First-principles data

At the DFT-HSE06 level, Tl$_{\mathrm{Si}}$ in diamond cubic Si (space group Fd$\bar{3}$m, no. 227) (charge 0, spin 1/2, about C3v symmetry, nucleus: Si with 4 Si at 2.35 to 2.36 Å, 6.14 Å from the atom with the most spin, mean of 3 alike) (remark: probably depends on the cell's size; the isotropic part lacks core polarization) shows a principal ²⁹Si hyperfine value (smallest in size) of -0.09 MHz, a principal ²⁹Si hyperfine value (middle in size) of -0.36 MHz and a principal ²⁹Si hyperfine value (largest in size) of -11.3 MHz.